La2PdSb2 (P63/mmc), at 1.5 GPa
functional: r2SCAN
a-axis lattice constant: 4.610 Å
lattice parameter c: 15.68 Å
volumetric mass density: 7.227 g/cm3
mean NN distance: 3.019 Å
mean first-shell distance at the Sb site: 3.059 Å

Zr2Ti5C3N4 (R3m), +2.4% biaxial strain in the (0001) plane
functional: r2SCAN
a-axis lattice constant: 3.186 Å
lattice parameter c: 52.38 Å
volumetric mass density: 5.561 g/cm3
mean NN distance: 2.197 Å
minimum first-shell distance around Zr: 2.257 Å
maximum distance from Zr to its first-shell neighbors: 2.339 Å

Hf6AlGaN2 (Amm2), +0.8% uniaxial strain along [001]
functional: r2SCAN
a-axis lattice constant: 8.736 Å
b-axis lattice constant: 3.308 Å
lattice parameter c: 11.38 Å
volumetric mass density: 12.08 g/cm3
mean NN distance: 2.353 Å
minimum first-shell distance around Hf: 2.236 Å

Sc4SiGeO10 (I-4m2)
functional: HSE06
a-axis lattice constant: 5.659 Å
lattice parameter c: 12.79 Å
volumetric mass density: 3.571 g/cm3
mean NN distance: 1.845 Å
minimum first-shell distance around Si: 1.643 Å
maximum distance from Si to its first-shell neighbors: 1.643 Å